Computed values

HfZrO4 [Pc], Al on Zr's site next to Si on Hf's site, an ordered alloy by hybrid DFT (HSE06) (remark: some electrons of Al_Zr–Si_Hf(-3) may be the host's own) => magnetic moment (q = -3) 0 Bohr magnetons